Computed values

[r²SCAN+rVV10] β-Si3N4(0001) termination carrying 6.0 NH2 + 6.0 NH per nm², Sn atom (in a molecule with no bond to the surface; bonded to 4 N) of intact adsorbed Sn(NMe2)4, coverage 0.67 per nm²: d_min(Sn–N) = 2.02 Å, largest bonded Sn–N distance = 2.05 Å, vertical offset Δz from the highest non-H atom of the pre-adsorption surface = 3.7 Å